Computed values

[PBE+D3(BJ)] GaAl3O6 [R3], N substituting for O (site 1 of 2), 1 in 24 (remark: doubtful: it includes the strain energy of another functional's geometry): substitutional energy = 5.11 eV
[r2SCAN+rVV10] Zr3NbC4 [R-3m], neutral Zr vacancy (site 2 of 2), 32-atom cell: density of electronic states g(E) within roughly 0.4 eV on either side of the Fermi level = 0.291 states/eV per atom
[LDA] B2 MgY [Pm-3m, cubic], (110) slab, 16.1 Å thick film: density of electronic states g(E) within roughly 0.2 eV on either side of the Fermi level = 1.230 states/eV per atom
[PBE] MnP-type NiSi [Pnma], (100) surface, 10.2 Å film: E_vac − EF = 4.69 eV [measured: NiSi (Pnma): work function = 4.84 eV (approximate value)]
[PBEsol] orthorhombic ZnSb, (010) slab, 3.8 Å thick film: E_vac − E_CBM = 3.72 eV
[PBEsol] HfN [P63/mmc, hexagonal]: density of electronic states g(E) within roughly 0.2 eV on either side of the Fermi level = 0.254 states/eV per atom
[LAK] ordered Hf0.5Ti0.5N [P-3m1, trigonal], carbon dopant on a nitrogen site, C doping level: 12.5%: density of electronic states g(E) within roughly 0.4 eV on either side of the Fermi level = 0.288 states/eV per atom
[r2SCAN] NaZnSb [P4/nmm, tetragonal], (100) slab, 6.6 Å thick film: E_vac − E_CBM = 3.38 eV
[LDA] ScNbS4 [P2/m, monoclinic]: density of electronic states g(E) within roughly 0.2 eV on either side of the Fermi level = 0.143 states/eV per atom
[optB86b-vdW] ordered In0.5Ga0.5Te [P63mc, hexagonal], nanosheet, number of layers: 2 (remark: doubtful): ionization potential (IP) = 5.07 eV
[HSE06] SnTiSe4, nanosheet: E_vac − EF = 5.84 eV
[PBE] ordered AlAs0.75Sb0.25 [Amm2, orthorhombic], germanium dopant on an antimony site, Ge doping level: 16.7%: cell length a = 4.089 Å, unit-cell parameter b = 8.283 Å, lattice parameter c = 11.76 Å, mean distance between the dopant and its 4 nearest neighbours = 2.472 Å, ΔV/V (per-atom volumes) = -0.975 %